Calculated properties

When a surface Ir atom (bonded to 9 Ir, and to O of the adsorbate; 0.1 Å above the adsorbate-free surface's top heavy atom; one of 2 alike) beside intact adsorbed HCHO on pristine iridium (111) substrate (coverage 0.98 × 10¹⁴ cm⁻²) is calculated with r2SCAN+rVV10 (remark: at best metastable, as a reacted form is lower), the shortest bond length Ir-Ir is 2.67 Å, the longest bond length Ir-Ir is 2.78 Å and the bond length Ir-O (to the adsorbate) is 2.16 Å.